Mn2C (Pnnm)
functional: r2SCAN+rVV10
net spin moment: 1.74 Bohr magnetons per atom

Co5Ga (Cmmm)
functional: DFT (PBEsol)
net spin moment: 1.13 Bohr magnetons per atom